Calculated properties

Within r²SCAN+rVV10, oxygen on the nitrogen site (site 3 of 3) in rhombohedral titanium chromium nitride (Ti$_{4}$CrN$_{5}$) (R-3m) (with 20% oxygen) is found to have a D(E) averaged from about 0.4 eV below to about 0.4 eV above E$_{F}$ of 0.371 states/eV per atom, a spin polarisation in the vicinity of the Fermi level of 1.22 %, a total spin moment per cell of 2.964 μ_B and a maximum spin magnetic moment on a single atom of 2.731 μ_B.

Cl substituting for O in SrRu2O6 (P-31m) (1 in 18) was studied in r2SCAN (remark: doubtful: the cells may differ in a second way, such as a distortion that only some of them made, so their differences needn't come from the stated change), where its substitutional energy equals -0.81 eV.

monoclinic osmium ruthenium phosphide (OsRuP$_{4}$) (P2/m) was studied in PBEsol, where its formation energy per atom equals -0.65 eV per atom.

Within r2SCAN, a neutral fluorine vacancy (site 4 of 4) in orthorhombic gallium fluoride (Cmcm) (supercell size: 24 atoms, chemical potential limit: Ga-rich) is found to have an energy of formation of 2.04 eV.